- a CuInP2S6-type monolayer of AgLaP2S6, relaxed from a polar start, dipole pointing down: PBEsol (remark: the same calculation in r2SCAN+rVV10 missed its lab check) mobile cation height relative to the layer center, up positive 0.932 Å
- bare hexagonal La2O3(0001), ordered monolayer of C6H6O (R-OH → RO* + H*, R = phenyl, H* on a surface anion): optB88-vdW on rev-vdW-DF2 geometries (remark: not checked against measurements; a small difference, which magnifies errors; at one density or more, includes a rearrangement of the surface) differential reaction energy per molecule from 2.99 to 3.74 molecules/nm² (negative = favorable) -2.5 eV, differential reaction energy per molecule from 3.74 to 4.99 molecules/nm² (negative = favorable) -1.5 eV
- the aqueous equilibrium [Cu(C3H4N2)2]⁺ + C3H4N2 ⇌ [Cu(C3H4N2)3]⁺, ligand, in any protonation state: imidazole: PBE0-D3(BJ)/SMD//B3LYP-D4 with no outer waters (remark: the same calculation in ωB97M-V/SMD missed its lab check; the method's mean absolute error on like measurements is 10.0 log units) log10 of the complex formation constant at 25 °C -1.6
- amorphous Ru65Ta35, melt-quenched: PBEsol (remark: a learned potential made the glass) electronic density of states at the Fermi energy 0.83 states/(eV atom)
- interstitial Co in amorphous ZrSiO4, mean over the most stable site of each cell: r2SCAN (remark: not checked against measurements; a learned potential made the glass) charge-state transition level (3+/2+) referenced to the VBM 0.40 eV, charge-state transition level (2+/+) referenced to the VBM 2.74 eV
- wurtzite AlN in P63mc, substitutional titanium impurity at the aluminum site, charge -1, spin 1, about C3v symmetry, nucleus: N with 3 Al at 1.84 Å and 1 Ti at 2.22 Å, 2.22 Å from the atom with the most spin: HSE06 atomic p spin population ρp (PAW sphere) -0.001 electrons
- clean C54 TiSi2(001) surface, C atom (in C6H18N3Ti; bonded to 3 H and N; 5.1 Å above the adsorbate-free surface's top heavy atom; one of 5 alike) of reacted TiCp(NMe2)3 (split into C6H18N3Ti (on Si and Ti) and C5H5 (on Ti)), adsorbate coverage of 0.64 per nm²: r2SCAN+rVV10 (remark: the thin slab distorts; the surface is metastable, as it has a lower form; other products may be lower) minimum C–H bond length 1.08 Å, longest C–H bond length 1.10 Å, C–N bond length 1.45 Å
- amorphous In2O3, In atom (bonded to 5 O; 2.83 Å from the defect) at an O vacancy (charge +2; the missing O was bonded to 3 In; nearest metals In at 2.1 Å, In at 2.2 Å, In at 2.4 Å, In at 2.8 Å and In at 3.3 Å): r2SCAN (remark: such values missed their lab check, which had only other elements; a learned potential made the glass) indium-115 quadrupolar coupling C_Q -164 MHz, ηQ 0.51
- Ru in P63/mmc, cleavage through a sheet of Co on Ru sites in the (0001) plane, 7.9 Co per nm² or 1 per 2 primitive cells of the plane, neutral cell, cut between atomic planes 2.13 Å apart: r2SCAN+rVV10 on r2SCAN geometries (remark: not checked against measurements) rigid ΔW_sep per Co atom (doped minus pure crystal) -0.45 eV, critical stress σc for rigid cleavage, estimated at the r²SCAN peak-stress opening 38.5 GPa, estimated change in peak cohesive stress (σ_max − σ_max,pure)/σ_max,pure at the r2SCAN peak-traction opening -8.3 %
- MgCl2(10-14), ligand transfer Cl* + Hdmae → dmae* + HCl (dmae = 2-dimethylaminoethoxide), which hands dmae to a top Mg atom (originally bonded to 5 Cl), 1.56 nm² cell: rev-vdW-DF2//r2SCAN+rVV10 (remark: not checked against measurements; the product has a lower form) ΔE (separated reactants → separated products) -0.37 eV, ΔE_des of the gaseous product 0.29 eV
- SiHCl3 adsorbed on Ni/Si-terminated NiSi(111) precovered with 1.9 Me-amd per nm², 1.54 nm² cell, Me-amd: N,N'-dimethylacetamidinate: rev-vdW-DF2 (remark: this method missed its lab check on clean surfaces) energy of adsorption (negative = exothermic) -0.61 eV
- beta-Si3N4 in P63/m, substitutional rhenium impurity at the silicon site, charge +1, spin 1, about Cs symmetry, nucleus: N with 2 Si at 1.73 to 1.74 Å and 1 Re at 1.90 Å, 1.9 Å from the atom with the most spin, mean of 2 alike: DD-PBE0 on HSE06 geometries a_iso(¹⁴N) -0.64 MHz, nitrogen-14 anisotropic hyperfine parameter (A∥ − a)/2 2.98 MHz, ¹⁴N nuclear quadrupole coupling constant -1.72 MHz, spin density integrated over the atom's Voronoi cell 0.144 electrons
- gas-phase oxygen transfer Rh(EtCp) + N2O → RhO(EtCp) + N2: PBE0-D3(BJ)//ωB97X-D3(BJ) (remark: the same calculation in ωB97M-V missed its lab check on transition metals' reaction enthalpies) molar reaction enthalpy ΔrH at T = 298 K -240.2 kJ mol⁻¹
- wurtzite GaN in P63mc, P on N's site next to interstitial Ga, net spin 0 μB at charge +3 and 1 μB at charge +2, in a metastable form at charge +2: HSE06 (remark: one charge is never the lowest (negative U); such values missed their lab check) Franck–Condon energy EFC in final charge state +3, from the ground-state geometry of initial charge state +2 0.69 eV, dimensionless Huang–Rhys coupling constant S for the defect relaxing in charge state +3 from its charge +2 geometry 17, effective phonon frequency ħΩ for charge state +3 in the +3/+2 configuration coordinate diagram 36 meV, Franck–Condon energy EFC in final charge state +2, from the ground-state geometry of initial charge state +3 0.58 eV, dimensionless Huang–Rhys coupling constant S for the defect relaxing in charge state +2 from its charge +3 geometry 15, effective phonon frequency ħΩ for charge state +2 in the +3/+2 configuration coordinate diagram 33 meV
- ZB InP, hydrogen at an interstitial site complexed with a substitutional boron impurity at the indium site, charge 0, spin 1/2, about C3v symmetry, nucleus: In with 4 P at 2.56 to 2.57 Å, 10.76 Å from the atom with the most spin, mean of 3 alike: DD-PBE0 on HSE06 geometries (remark: this charge is never the stable one; the isotropic part lacks core polarization) ¹¹⁵In isotropic hyperfine constant 8.34 MHz, axial component of the ¹¹⁵In hyperfine tensor, (A∥ − a_iso)/2 0.35 MHz
- gas-phase abstraction MoH2(EtCp)2 + CH3 → MoH2(cyclo[C(CHCH3)CHCHCHCH])(EtCp) + CH4: transition-state theory with Eckart tunneling on PW6B95-D3(BJ)//ωB97X-D3(BJ) (remark: not checked against measurements) log10(k∞/cm³ molecule⁻¹ s⁻¹) at 100 °C -16.6, log10(k∞/cm³ molecule⁻¹ s⁻¹) at 200 °C -16.1, log10(k∞/cm³ molecule⁻¹ s⁻¹) at 300 °C -15.6, log10(k∞/cm³ molecule⁻¹ s⁻¹) at 400 °C -15.2
- a-In–Ga–Zn–O with cation ratio In:Ga:Zn = 3:2:1, O atom (bonded to 1 In, 1 Ga and 1 Zn; 3.02 Å from the defect) at an O vacancy (charge 0; the missing O was bonded to 3 In and 1 Zn; nearest metals In at 1.9 Å, Zn at 1.9 Å, In at 2.1 Å, In at 3.2 Å and Zn at 3.5 Å): r2SCAN (remark: not checked against measurements; a learned potential made the glass; it may ionize in a larger cell; with the core hole its sign may differ) O 1s BE shift (initial state only) vs. mean O BE of the defect-free film -0.22 eV, initial-state O 1s core-level binding energy shift relative to the same atom in the defect-free structure -0.02 eV
- m-HfO2, fluorine at an interstitial site complexed with a substitutional niobium impurity at the hafnium site, charge +1, spin 1/2, about C1 symmetry, nucleus: Hf with 7 O at 2.06 to 2.27 Å and 1 F at 2.23 Å, 2.2 Å from the atom with the most spin: HSE06 (remark: the isotropic part lacks core polarization) smallest-magnitude principal value of the ¹⁷⁷Hf hyperfine tensor -6.42 MHz, principal component of A(¹⁷⁷Hf) with the second-largest magnitude -9.33 MHz, ¹⁷⁷Hf A-tensor eigenvalue of largest magnitude -9.99 MHz
- interstitial O in amorphous InGaZnO4 of low density (5.24 g/cm³), at a site where it rests at charge 0 as a peroxide ion, with O bonded to Ga at 1.93 Å, Zn at 2.25 Å, In at 2.48 Å, and O bonded to Zn at 2.11 Å, In at 2.15 Å, Zn at 2.38 Å: HSE06 (relaxed in HSE06) (remark: a learned potential made the glass; not checked against measurements, and a related check on crystals missed; one site in one model; includes a lasting rearrangement of the glass; a lower form of another sort isn't counted) correlation energy U -0.82 eV
- amorphous Ga2O3, O atom (bonded to 3 Ga; 3.39 Å from the defect) at interstitial H (charge +1; as a hydroxyl; nearest metals Ga at 2.4 Å, Ga at 2.5 Å, Ga at 2.7 Å, Ga at 3.0 Å and Ga at 3.5 Å): r2SCAN (remark: such values missed their lab check; a learned potential made the glass; includes a lasting rearrangement of the glass) ¹⁷O QCC (C_Q) 5.52 MHz, ηQ 0.46
- W(110) (clean), band of the bend of CH bonded to two C and W (mixed with the C-N stretch of NH bonded to C and two W; the 2nd highest in wavenumber of 7 such; 2 modes per cell) at the reacting site after the step aniline → NHPh* + H* (aniline dissociates at a bond to H), A_cell = 1.1 nm²: r2SCAN+rVV10 (remark: the product may have lower forms) contribution of the assigned motion to the band 42 %
- perovskite CaTiO3 with 1 La for Ca and 1 K for Ca in 8 formula units, lowest arrangement found, stress-free, space group R3, pseudocubic axes a ≤ b ≤ c: LDA (remark: not checked against measurements; the perovskite cell's tilts and polarity may come from its cation order; includes local shifts around the defects) average polar displacement of Ti along a 0.073 Å, average polar displacement of Ti along b 0.073 Å, c component of the average Ti polar displacement 0.073 Å
- Ti–O bond cleavage in Ti(OH)F2-OTi(OH)3 (a cluster model of TiO2) by H2O2 in aqueous solution with the reagent's O–O bond left intact, 3 additional explicit water molecules, 1 M etchant, pathway in which the metal first binds the incoming group: r2SCAN-D4/SMD//B3LYP-D4 (remark: this method missed its lab check; includes the metal's uptake of water; the metal may hold too few waters; forms with a further bridge, which can be much lower, were left out) Gibbs free energy of the third intermediate (bond intact, new non-water ligand on the metal) relative to the separated reactants at 25 °C -69.8 kJ mol⁻¹, Gibbs free energy change at 25 °C on going from the separated reactants to transition state 4 (breaking of the Ti-O bond) -28.2 kJ mol⁻¹, ΔG of the product complex vs. separated reactants (25 °C) -52.6 kJ mol⁻¹
- As vacancy near the interface of pseudomorphic In0.5Al0.5As on In0.5Ga0.5As(001), 8.1 Å into the In0.5Al0.5As from interface 2, at a site bonded to 2 Al + 2 In, Fermi level at the VBM of In0.5Ga0.5As, against grey As: HISS (remark: one site in one model; the defect moves or rebonds away from this site; not converged with the cell's size; not checked against measurements) defect formation energy in charge state -3 7.66 eV
- intermetallic NiAl in Pm-3m, substitutional chromium impurity at the nickel site: PBEsol on r2SCAN geometries (remark: not checked against measurements) dissolution energy of Cr with elemental bulk Cr and Ni as reference states 1.92 eV
- a-In–Ga–Zn–O with cation ratio In:Ga:Zn = 2:3:1, O atom (bonded to 1 In, 1 Ga and 1 Zn; 3.05 Å from the defect) at an O vacancy holding one H (charge -1; as H on metal; the missing O was bonded to 1 In, 2 Ga and 1 Zn; nearest metals Ga at 1.6 Å, Ga at 1.8 Å, Zn at 2.5 Å, In at 2.8 Å and Ga at 3.3 Å): r2SCAN (remark: not checked against measurements; a learned potential made the glass; metals trap two of the electrons, and in HSE06 such forms are almost never as stable as charge +1; without the cell's charged background, about 0.2 eV higher per unit of positive charge; with the core hole its sign may differ) O 1s BE shift (initial state only) vs. mean O BE of the defect-free film -0.32 eV, initial-state O 1s core-level binding energy shift relative to the same atom in the defect-free structure -0.26 eV
- α-Ga2O3 (R-3c) with Nb on 3.12% of the Ga sites (1.3×10²¹ cm⁻³), periodic array of neutral dopants, at the undoped r2SCAN lattice, no spin-orbit coupling: r2SCAN (remark: not checked against measurements; dopant states pin the Fermi level, so the carrier count is an estimate) E − E_VBM of the second-lowest minority-spin Nb d level in the conduction band, band average 6.29 eV, bottom of the second-lowest minority-spin Nb d level in the conduction band above the valence band edge 6.19 eV, top of the second-lowest minority-spin Nb d state within the conduction band, measured from the VBM 6.40 eV, electron occupancy of the next-to-lowest minority-spin Nb d level lying in the conduction band 0.0 %, Nb character of the second-lowest minority-spin Nb-d level in the CB 64 %
- Pca2₁ ZrO2 with 12.5% Sc on cation sites, compensated by vacancies on 3.12% of O sites, (001) film, εxx = εyy = -2%, single SQS cell (Zr28Sc4O62): r2SCAN+rVV10 (remark: not checked against measurements; the polar phase is strongly distorted) direction-averaged optical permittivity 4.96
- zinc blende AlN doped with 8.33% Sb on the cation sites, stress-free, Al44Sb4N48 SQS supercell, one configuration: HSE06 on r2SCAN+rVV10 geometries (remark: not checked against measurements) energy difference from the wurtzite phase, E − E_wurtzite 39.1 meV per formula unit
- molybdenite (MoS2) in P63/mmc, aluminum at an interstitial site: HSE06 (remark: a charge may not be stable; a lower state may be missing; this method missed its lab check) charge-state transition level (3+/2+) referenced to the VBM 0.12 eV
- formation of surface-bound C6H6 and O from adsorbed cyclo[CH(O)CHCHCHCHCH] on Rh(100): rev-vdW-DF2 (remark: this method missed its lab check) barrier height from the adsorbed reactant to the transition state 0.36 eV
- the reaction Mo((CH3)3CN)2(N(CH3)2)2* → Mo((CH3)3CN)(N(CH3)2)2* + (CH3)3CN* on Mo(321) precovered with 3.0 N(CH3)2 per nm², 1.67 nm² cell: optB88-vdW//rev-vdW-DF2 (remark: the same calculation in rev-vdW-DF2 missed its lab check on clean surfaces' barriers; the saddle has no imaginary mode on a rigid slab; it binds differently on the clean surface; the clean surface's value is doubtful) transition-state energy relative to that on the clean surface, both referenced to the gas phase 5.17 eV